Crystal; Symmetry; Case; Functional; Remark; Result
LaRu2B2; Fddd; (010) slab, 4.5 Å thick layer; HSE03; -; E_vac − EF 3.5 eV
W3MoSe3Te5; P3m1; vanadium on the W site (next to 6 Se), site fraction 1/9; HSE; doubtful: it includes the strain energy of another functional's geometry; energy of substitution -0.5 eV
Ir4As4Te3Se; R3; -; HLE16; -; "reciprocal of the direction-averaged inverse hole effective mass 0.335 mₑ; median optical transition energy 2.747 eV"
Rb2CaZn2S4; C2/m; (010) slab, 5.9 Å thick layer; HSE; -; IP 4.2 eV
zeta′-Au5Sn; -; Ir on the Au site (next to 10 Au and 2 Sn), site fraction 1/20; vdW-DF-cx; doubtful: it includes the strain energy of another functional's geometry; energy of substitution 1.1 eV
Hf5Sn3; P63/mcm; neutral Sn interstitial, 32-atom cell, Hf-rich; BEEF-vdW; doubtful; defect formation enthalpy ΔHf 0.8 eV
Y4ZnAl3; P4/mmm; (110) slab, 12.4 Å thick layer; HSE; -; E_vac − EF 3.5 eV
Pt4In3Ga; Fmmm; -; GGA-PBEsol; -; cell volume per atom 17 Å^3/atom
MgAg2Cu; I-4m2; neutral H interstitial, 36-atom supercell, referenced to the pure elements; r²SCAN; -; defect formation enthalpy ΔHf 0.5 eV
YSc4AlN6; Pmmm; Sn on the Sc site (site 2 of 2), site fraction 1/8; HSE; -; "calculated largest gap near EF 1.317 eV; calculated occupied-unoccupied gap 0.000 eV"
InAl2PSb2; P3m1; (11-20) slab, 6.4 Å thick layer; r2SCAN+SOC; -; IP 5.2 eV
Y2PdGe2; P4/mbm; neutral Pd-on-Ge antisite, 30-atom supercell, referenced to the pure elements; SevenNet-0 (machine-learned potential); -; defect formation enthalpy ΔHf 0.5 eV
Cd2GeAs4; Pnma; Cu on the Ge site, site fraction 1/4; r2SCAN+rVV10; doubtful; energy of substitution 1.6 eV
Ta3Nb4Co6; R-3m; (10-11) slab, 8.4 Å thick layer; GGA-PBEsol; -; DOS near EF (about ±0.2 eV) 1.313 states/eV per atom
K2H2Co3V2O10; C2/m; F on the O site (site 4 of 4), site fraction 1/20; GGA-PBEsol; -; "DOS near EF (about ±0.4 eV) 0.385 states/eV per atom; spin polarisation near the Fermi level -93.29 %; total magnetic moment per cell 17 μB; maximum site-projected spin moment 2.426 μB"
FePtNi2; P4/mmm; Cu on the Fe site, site fraction 1/8; r²SCAN; -; "lattice parameter along the a axis 3.653 Å; lattice parameter c 3.664 Å; doped-site bond distance d_avg, averaged over the 12 nearest neighbours 2.600 Å; relative change in volume per atom -0.262 %"
Ti3Cu4Al2; P-3m1; (11-20) slab, 4.2 Å thick layer; GGA-PBEsol; -; specific surface energy 1.9 J/m²
MgTi2O4; I41/amd; -; r²SCAN; -; "lattice parameter along the a axis 5.999 Å; lattice parameter c 8.480 Å"
Y4AuCu2Zn; R-3m; (10-10) slab, 7.1 Å thick layer; GGA-PBEsol; -; DOS near EF (about ±0.2 eV) 0.942 states/eV per atom
NbFeB4; P6/mmm; neutral Fe-site vacancy, 24-atom supercell, referenced to the pure elements; MS0; doubtful: it includes the strain energy of another functional's geometry; defect formation enthalpy ΔHf -0.6 eV
Ag12InAl3; P4/mmm; neutral Ag-site vacancy (site 4 of 5), 32-atom supercell, referenced to the pure elements; HSE; doubtful: it includes the strain energy of another functional's geometry; defect formation enthalpy ΔHf 0.7 eV
TiC2O6; P21/c; -; evGW0@r2SCAN; -; "calculated largest gap near EF 4.540 eV; calculated occupied-unoccupied gap 4.540 eV"
RuNi4Si10; R-3m; Ge substituting for Si (site 4 of 5), 3.33% Ge; HISS; -; DOS near EF (about ±0.4 eV) 0.168 states/eV per atom
LiNbO3-type ZnSnO3; -; -; LDA; -; reciprocal of the direction-averaged inverse hole effective mass 2.142 mₑ